First-principles data

gas-phase ion-pair dissociation e⁻ + SiH2FCl → SiH2Cl⁺ + F⁻ + e⁻ | CCSD(T)//ωB97X-D3(BJ) (remark: not checked against measurements) | thermochemical threshold energy at 0 K 11.13 eV
gas-phase dissociative ionization e⁻ + GeHMeCl → GeHMe + Cl⁺ + 2 e⁻ | CCSD(T)//ωB97X-D3(BJ) (remark: not checked against measurements) | thermochemical threshold energy at 0 K 15.95 eV
gas-phase dissociative ionization e⁻ + InH(NEtMe) → In(NEtMe) + H⁺ + 2 e⁻ | B2GP-PLYP-D3(BJ)//ωB97X-D3(BJ) (remark: not checked against measurements) | thermochemical threshold energy at 0 K 14.49 eV
electron-induced ion-pair dissociation of gaseous C6F12O into CF3⁺ and CF3CFC(O)CF2CF3⁻, parent molecule: perfluoro(2-methyl-3-pentanone) | ωB97M-V//ωB97X-D3(BJ) (remark: not checked against measurements) | thermochemical threshold energy at 0 K 9.01 eV
reaction Al(NCO)2(g) + e⁻ → Al(NCO)(g) + NCO⁺(g) + 2e⁻ | CCSD(T)//ωB97X-D3(BJ) (remark: not checked against measurements) | thermochemical threshold energy at 0 K 14.88 eV
gas-phase dissociative electron attachment e⁻ + AlH2(NHMe) → AlH2 + NHMe⁻ | r2SCAN-D4//ωB97X-D3(BJ) (remark: not checked against measurements) | thermochemical threshold energy at 0 K 3.80 eV
gas-phase dissociative electron attachment e⁻ + CuCp2 → CuCp + Cp⁻ | PBE0-D3(BJ)//ωB97X-D3(BJ) (remark: not checked against measurements) | thermochemical threshold energy at 0 K 0.36 eV
the gas-phase dissociative ionization e⁻ + GaMeBr2 → GaBr2⁺ + CH3 + 2 e⁻ | PBE0-D3(BJ)//ωB97X-D3(BJ) (remark: not checked against measurements) | thermochemical threshold energy at 0 K 10.86 eV
dissociative attachment process e + WBr6 → Br + WBr5⁻ in the gas phase | ωB97M-V//ωB97X-D3(BJ) (remark: not checked against measurements; far from the other functionals) | thermochemical threshold energy at 0 K -2.77 eV
gas-phase DI channel e⁻ + SiHBr → 2e⁻ + SiBr⁺ + H | r2SCAN-D4//ωB97X-D3(BJ) (remark: not checked against measurements) | thermochemical threshold energy at 0 K 10.36 eV
the gas-phase dissociative electron attachment e⁻ + Ag(CNMe) → Ag⁻ + CNMe, CNMe: methyl isocyanide | ωB97M-V//ωB97X-D3(BJ) (remark: not checked against measurements) | thermochemical threshold energy at 0 K -0.84 eV
gas-phase dissociative ionization e⁻ + Ir(EtCp)(CO)2 → Ir(CO)2 + EtCp⁺ + 2 e⁻ | B2GP-PLYP-D3(BJ)//ωB97X-D3(BJ) (remark: not checked against measurements; a ground state's spin is unsure) | thermochemical threshold energy at 0 K 12.25 eV
gas-phase ion-pair formation e⁻ + MeCN → CMe⁻ + N⁺ + e⁻, parent molecule: acetonitrile | r2SCAN-D4//ωB97X-D3(BJ) (remark: not checked against measurements) | thermochemical threshold energy at 0 K 23.14 eV
the gas-phase dissociative ionization e⁻ + IrO2Cl2 → IrO2Cl + Cl⁺ + 2 e⁻ | ωB97M-V//ωB97X-D3(BJ) (remark: not checked against measurements) | thermochemical threshold energy at 0 K 14.30 eV
gas-phase DI channel e⁻ + MnOBr2 → 2e⁻ + MnBr2⁺ + O | PBE0-D3(BJ)//ωB97X-D3(BJ) (remark: not checked against measurements) | thermochemical threshold energy at 0 K 12.43 eV
gas-phase dissociative ionization e⁻ + Al(NEtMe2) → Al⁺ + NEtMe2 + 2 e⁻ | PBE0-D3(BJ)//ωB97X-D3(BJ) (remark: not checked against measurements) | thermochemical threshold energy at 0 K 6.83 eV
gas-phase dissociative ionization e⁻ + InCpCl2 → InCl2 + Cp⁺ + 2 e⁻ | r2SCAN-D4//ωB97X-D3(BJ) (remark: not checked against measurements) | thermochemical threshold energy at 0 K 10.25 eV
gas-phase DI channel e⁻ + NbBr2 → 2e⁻ + NbBr⁺ + Br | r2SCAN-D4//ωB97X-D3(BJ) (remark: not checked against measurements) | thermochemical threshold energy at 0 K 11.56 eV
reaction SnF(OH)2(g) + e⁻ → SnF(OH)(g) + OH⁺(g) + 2e⁻ | r2SCAN-D4//ωB97X-D3(BJ) (remark: not checked against measurements) | thermochemical threshold energy at 0 K 14.78 eV
gas-phase dissociative ionization e⁻ + Sr(allyl)2 → Sr(allyl) + allyl⁺ + 2 e⁻ | ωB97M-V//ωB97X-D3(BJ) (remark: not checked against measurements) | thermochemical threshold energy at 0 K 10.51 eV
gas-phase ion-pair formation e⁻ + Si(OMe)3(OAc) → Si(OMe)2(OAc)⁺ + OCH3⁻ + e⁻ | ωB97M-V//ωB97X-D3(BJ) (remark: not checked against measurements) | thermochemical threshold energy at 0 K 8.97 eV
dissociative attachment process e + C2F5Br → F + CF3CFBr⁻ in the gas phase, parent molecule: bromopentafluoroethane | B2GP-PLYP-D3(BJ)//ωB97X-D3(BJ) (remark: not checked against measurements) | thermochemical threshold energy at 0 K 2.72 eV
dissociative attachment of an electron to an isolated AlF3(py) molecule to give AlF2(py) and an atomic fluorine anion, py: pyridine | B2GP-PLYP-D3(BJ)//ωB97X-D3(BJ) (remark: not checked against measurements) | thermochemical threshold energy at 0 K 3.78 eV
production of SiH3⁻ plus Si(SiH3)3 by dissociative attachment of a free electron to vapor-phase Si5H12 | PBE0-D3(BJ)//ωB97X-D3(BJ) (remark: not checked against measurements) | thermochemical threshold energy at 0 K 1.74 eV